Calculated properties

r²SCAN run on Co2Pt9 in P-3m1 finished: mean surface energy of the equilibrium shape = 1.45 J/m², share of the equilibrium shape on its main form of face = 43 %, flatness of the equilibrium shape = 1.7, elongation of the equilibrium shape = 1, sphericity of the equilibrium shape = 0.84, formation energy of a 5 nm particle = 0.141 eV per atom